The reaction O-H* + Hf(OiPr)4 → O-Hf(OiPr)3* + iPrOH (Hf(OiPr)4 = tetraisopropoxohafnium) at a full inhibitor layer of bis(dimethylamino)dimethylsilane (bound by SiMe2(NMe2)2 + H* → SiC4H12N* + C2H7N; 2.1 per nm²) on OH-terminated amorphous SiO₂ (4.1 OH nm⁻²) (lateral cell area 1.45 nm², under 10 Pa of gas) was studied in transition-state theory on HSE06-D3(BJ)//r²SCAN+rVV10 (remark: not checked against measurements; an unconfirmed saddle; one patch of a glass that a learned potential made; the separated products may be too high; the slab has a lower form; with estimated vibrations), where its log10 of the net rate per site in s⁻¹, ignoring competing reactions (150 °C) equals -4.4, its log10 of the net rate per site in s⁻¹, ignoring competing reactions (250 °C) equals -4.6 and its log10 of the net rate per site in s⁻¹, ignoring competing reactions (350 °C) equals -4.6.